Calculated properties

r2SCAN+rVV10 on rev-vdW-DF2 geometries gives an ordered monolayer of the carboxylic acid C11H5F17O2 (R-COOH → RCOO* + H*, R = 1H,1H,2H,2H-perfluorodecyl, H* on a surface anion) on adsorbate-free monoclinic WO3(001) surface (remark: this kind of calculation missed its lab check; at one density or more, protons moved, so the layer isn't quite the equation's product) an energetically most favourable coverage on a per-molecule basis, of 1.84 and 3.69 of 3.69 molecules/nm².
r2SCAN-D4//ωB97X-D3(BJ) gives gaseous SiH2Cl (name: chlorosilyl radical) (remark: this method's mean absolute error is over its lab check's limit) an adiabatic electron affinity of 1.69 eV.
RPBE//rev-vdW-DF2 gives the reaction Ta((CH3)3CN)(N(CH3)2)3* + H* → Ta((CH3)3CN)(N(CH3)2)2* + HN(CH3)2* on Si-terminated TaSi2(10-12) (remark: this method puts whole depositions too far uphill) a reaction energy relative to isolated adsorbed species, without coadsorbate interactions of -0.95 eV.
ωB97M-V//ωB97X-D3(BJ) predicts that the gas-phase dissociative ionization e⁻ + SeH(tBu) → Se(tBu)⁺ + H + 2 e⁻ (remark: not checked against measurements) has a thermochemical reaction threshold ΔE(0 K) of 11.59 eV.
ωB97X-D3(BJ) predicts that gaseous BMe(NEt2)⁺ (singlet, cation of: (diethylamido)(methyl)boron) has a ZPE of 4.921 eV.
r2SCAN+rVV10 predicts that the band of the antisymmetric Ge-H stretch of GeH3 bonded to Si (4 modes per cell) at the reacting site after the step Ge2H6(g) → GeH3* + GeH3* (at the two atoms of one dimer (bare Si and bare Si)) on Si0.25Ge0.75(001) slab with 2×1 reconstruction and H passivation of the remaining surface sites (supercell cross-section 2.5 nm²) (remark: the product may have lower forms) has a ⟨d⟩ of the stretching bonds of 1.530 Å and an interatomic force constant along the bond axis, from the Cartesian Hessian of 15.6 eV/Å².
rev-vdW-DF2 on r2SCAN+rVV10 geometries predicts that one gold atom on an unsupported 1H-MoS2 monolayer with a pair of sulfur vacancies stacked directly above one another in the two faces (remark: not checked against measurements) has an out-of-plane migration barrier through the layer from the landing site of 3.37 eV.
r2SCAN+rVV10 predicts that the reaction [C6H5S]* + Ru(EtCp)2 → EtCp* + [C6H5S]Ru(EtCp) (Ru(EtCp)2 = bis(ethylcyclopentadienyl)ruthenium) at a full inhibitor layer of benzenethiol (bound by PhSH → C6H5S* + ½ H2; 5.4 per nm²), less one molecule per cell, on clean (111) facet of Cu (simulation cell cross-section 1.48 nm²) (remark: not checked against measurements; a higher saddle may lie on the way; an inhibitor lifts off the surface, over an unknown barrier; from a constrained structure, not a true saddle) has a transition-state energy relative to the separated reactants of 2.69 eV and a reaction barrier from the adsorbed state of 3.30 eV.
ωB97M(2)//PBE0-D3(BJ) gives the gas-phase reaction Be(OtBu)2 → Be(OH)(OtBu) + Me2C=CH2 (remark: not checked against measurements) a ΔH‡_298K for a single step of 257.3 kJ mol⁻¹.
rev-vdW-DF2//r2SCAN+rVV10 gives the reaction [C6H5S]* + Ru(tmm)(CO)3 → [C6H5S]Ru(tmm)(CO)2* + CO (Ru(tmm)(CO)3 = tricarbonyl(trimethylenemethane)ruthenium) at a full inhibitor layer of benzenethiol (bound by PhSH → C6H5S* + ½ H2; 2.8 per nm²) on clean (100)-oriented TiN surface (simulation cell cross-section 1.78 nm²) (remark: not checked against measurements; a higher saddle may lie on the way; a spectator ligand has slipped on or left its metal; an unconfirmed saddle) a transition-state energy relative to the separated reactants of 1.10 eV.
PBE0-D3(BJ) on r2SCAN+rVV10 geometries predicts that the reaction Si-O + H2O → Si-OH + H-O of one molecule with one Si-O bond in densified amorphous SiO2 (at one 1.61 Å bond picked as typical, with the attacked Si bonded to 4 O, and the leaving O to 2 Si at an angle of 143° to the bond) (remark: barely checked against measurements; the glass is a bond-switching model; probably about 0.2 eV too low, to judge by coupled cluster on molecules) has a transition state energy ETS (referenced to the free gas and pristine glass) of 1.73 eV.
rev-vdW-DF2 predicts that Br loss from adsorbed MoO2NBr to give MoO2N* and Br* on β-Mo2N(001) with Mo/N termination has a Mo-Br separation at the saddle point for the dissociating bond of 3.25 Å, an imaginary frequency of the transition state (magnitude, rigid slab) of 37 cm-1, a net Bader charge of the adsorbate at the transition state of -1.96 e and a ΔZPE‡ (forward) of -0.01 eV.
r2SCAN predicts that substitutional aluminum on an tungsten site in a-WSi2 (averaged over sites) (remark: not checked against measurements; a learned potential made the glass; some hops differ from the host atom's; sites were chosen for an easy hop of the host's atom) has a binding energy to a neighboring W vacancy (positive = attractive) of 0.12 eV and a relative activation energy for vacancy hopping vs W (barrier difference less binding) of -1.33 eV.
r2SCAN predicts that diffusion of interstitial Ni in cubic titanium monocarbide [Fm-3m] (remark: not checked against measurements) has an Em (3D) of 1.57 eV and a dissolution energy of Ni at the rate-limiting saddle point (reference: bulk nickel) of 6.50 eV.
ωB97M-V/SMD//B3LYP-D4 predicts that H3PO4-induced splitting of In(OH)2(H2O)-SbH2 (InSb model cluster) at its In–Sb bond under aqueous conditions (3 added explicit waters, c(etchant) = 1 mol/L, via initial addition of the new group to the metal) (remark: this method missed its lab check; includes the metal's uptake of water; the metal may hold too few waters) has a Gibbs free energy of association of the separated reactants into the reactant complex at 25 °C of -44.1 kJ mol⁻¹, a G(TS1) − G(separated reactants) for In–O formation at 25 °C of -18.5 kJ mol⁻¹, a relative free energy ΔG of IM1 at 25 °C (bond still intact, new ligand other than water at the metal centre, separated reactants taken as zero) of -66.2 kJ mol⁻¹, a Gibbs free energy of TS2 (2 H transfers) relative to the separated reactants at 25 °C of 54.9 kJ mol⁻¹, a ΔG(separated reactants → Int2) at 25 °C, with the bond still intact and a new ligand other than water on the metal of 3.2 kJ mol⁻¹ and a free energy of the third transition state (In-Sb bond breaking) with respect to the isolated reactants at 25 °C of 12.5 kJ mol⁻¹.
PBEsol on rescaled r2SCAN geometries predicts that a self-supporting film (orientation (111), thickness 4.04 nm) of cubic nickel disilicide [Fm-3m] (atomic layers: 39, termination: Si on Ni (both faces), unrelaxed first interlayer spacing: 0.78 Å, temperature: 300 K, current direction: [10-1]) (remark: not checked against measurements) has a ballistic conductance per unit width for a Fermi level shift of -0.2 eV of 22.3 G₀/nm, a ballistic conductance per unit width for a Fermi level shift of -0.1 eV of 24.0 G₀/nm, a ballistic conductance per unit width for a Fermi level shift of +0.1 eV of 28.2 G₀/nm and a ballistic conductance per unit width for a Fermi level shift of +0.2 eV of 29.9 G₀/nm.
PBE0-D3(BJ)//ωB97X-D3(BJ) gives the gas-phase dissociation SiF(NH2)2 → SiF(NH2) + NH2 (remark: not checked against measurements) a bond strength (BDE, 0 K) of 2.58 eV.
scalar-relativistic r2SCAN gives the vanadium–bismuth neutral-atom pair in isolation (state: lowest found, ratio: interaction energy / unscreened nuclear repulsion energy) (remark: not checked against measurements; r2SCAN's free V atom has a configuration that isn't the lowest in CCSD(T); lacks spin-orbit coupling, which matters here) a V(r)/[Z₁Z₂e²/(4πε₀r)] at a separation of 1.6 Å of 0.000972, a V(r)/[Z₁Z₂e²/(4πε₀r)] at a separation of 1.8 Å of 0.000415, a V(r)/[Z₁Z₂e²/(4πε₀r)] at a separation of 2 Å of 0.000104, a V(r)/[Z₁Z₂e²/(4πε₀r)] at a separation of 2.2 Å of -6.52e-05 and a V(r)/[Z₁Z₂e²/(4πε₀r)] at a separation of 2.4 Å of -0.000145.
r2SCAN predicts that an In atom (bonded to 6 O; 2.50 Å from the defect) at interstitial H (charge -1; as a hydroxyl; nearest metals Ga at 2.5 Å, In at 2.5 Å, Ga at 2.5 Å, Ga at 2.8 Å and In at 2.9 Å) in amorphous indium-gallium oxide (1:5 In:Ga) (remark: such values missed their lab check, which had only other elements; a learned potential made the glass; metals trap two of the electrons, and in HSE06 such forms are almost never as stable as charge +1) has a C_Q (e²qQ/h) of ¹¹⁵In of -405 MHz and an electric field gradient asymmetry parameter of 0.18.
LDA predicts that sphalerite-structure Al0.75Sc0.25N:Ga (50 at.% of cations) (fully relaxed Ga24Sc12Al12N48 supercell, one special quasi-random structure) has an a-axis lattice parameter of 4.515 Å.
PBEsol ΔSCF on HSE06 geometries predicts that a Ga atom (bonded to 3 N at 1.96 to 2.00 Å; 1.9 Å from the defect's centre; 1.6 Å into the GaN from the interface at the N face (000-1) of GaN) at an N vacancy (charge 0; spin moment 1 μB; 0.9 Å into the GaN from the interface at the N face (000-1) of GaN) in a stack of fully strained Al0.25Ga0.75N on (0001) GaN (remark: atoms' shifts narrowly missed their lab check; one small model of the interface; the alloy is an ordered stand-in) has a Ga 2p ΔBE (initial-state part, ref. mean BE inside GaN without the defect) of 0.32 eV and a Ga 2p final-state shift vs. the average peak position in the interior of the pristine GaN of -0.58 eV.
r2SCAN predicts that an O atom (bonded to 1 In, 1 Ga and 1 Zn; 2.72 Å from the defect) at an O vacancy holding one H (charge +1; as H on metal; the missing O was bonded to 1 In, 1 Ga and 1 Zn; nearest metals Ga at 2.0 Å, In at 2.3 Å, Zn at 2.5 Å, Ga at 2.8 Å and Ga at 3.2 Å) in amorphous-phase InGaZnO4 (remark: such values missed their lab check; a learned potential made the glass) has a C_Q (e²qQ/h) of ¹⁷O of 6.21 MHz and an electric field gradient asymmetry parameter of 0.35.
r2SCAN+rVV10 predicts that the etch step *Sr + *OH + HF(g) → *Sr-F + H2O(g) (HF turning OH into H2O, with its F going to Sr; once the site has reacted with 1 HF) on clean SrO-terminated (001) surface of tetragonal SrTiO3 (1.21 nm^2 surface supercell) has a r(Sr–F) for the newly formed bond, product of 2.38 Å.
r2SCAN+rVV10 gives NH adsorbed on Si0.5Ge0.5(100)-(2×1), with one H on each dimer atom (coverage 0.82 per nm², intact) (remark: one random arrangement of the alloy; at best metastable, as a reacted form is lower in r2SCAN+rVV10; a bond of the surface opens) a Q_Bader(adsorbate), net of -1.30 e, an adsorption-induced vacuum level shift of 0.24 eV and an adsorbate spin magnetic moment from Hirshfeld partitioning (absolute value) of 0.00 μ_B.